Simulation summary

Formula	Symmetry	Case	Theory	Remark	Result
tetragonal tantalum metal (Ta)	P42/mnm	interstitial iron (Fe_i) diffusion	r2SCAN meta-GGA	not checked against measurements	solution energy at the highest saddle point, relative to bulk Fe 3.20 eV
tetragonal tungsten disilicide (WSi2)	I4/mmm	interstitial germanium (Ge_i) diffusion	r2SCAN meta-GGA	not checked against measurements; may not be converged with the cell's size	solution energy at the highest saddle point, relative to bulk Ge 9.55 eV